DFT results

* ordered Cs1.5K0.5AuAs (Pm): HSE06 calculated least direct gap 1.45 eV, calculated band gap with spin-orbit coupling 1.32 eV, calculated least direct gap with spin-orbit coupling 1.40 eV
* hexagonal InGaO3 (P63/mmc): r2SCAN with spin–orbit coupling valence spin splitting 0.00 meV, valence spin splitting coefficient α 0.00 eV Å, conduction spin splitting 0.00 meV, conduction spin splitting coefficient α 0.00 eV Å
* kyanite (Al2SiO5) (P-1): r2SCAN electron mass (at 36° from a) 0.42 m_e, electron mass (at 36° from c) 0.42 m_e, electron mass (at 6° from the normal to the ac plane) 0.43 m_e
* GaNiGe (F-43m): r2SCAN shear modulus 45.5 GPa, Young's modulus 121 GPa, Poisson ratio 0.33, density 7.51 g/cm³, hydrostatic bulk modulus 120 GPa, universal anisotropy index 0.15